First-principles data

| Compound | Symmetry | Case | Method | DOS within ~0.2 eV of EF [states/eV per atom] | Strain-induced change in total energy [meV per atom] | Stress along the uniaxial loading direction (positive for tension) [GPa] |
|---|---|---|---|---|---|---|
| B4AlSb3As2 | Imm2 | +2.25% uniaxial strain along [001] | PBEsol | 0.109 | 3.603 | 2.874 |